{"formula": "GaAlAsSb", "sg": "P3m1", "xc": "HSE06", "theoretical band-gap energy [eV]": 0.84}
{"formula": "Cd3SeTe2", "sg": "P-6m2", "xc": "PET-OMat-S (machine-learned potential)", "formation enthalpy [eV/atom]": -0.29}